DFT results

r2SCANh predicts that orthorhombic SiS2 (Ibam) has a theoretical band gap of 3.99 eV.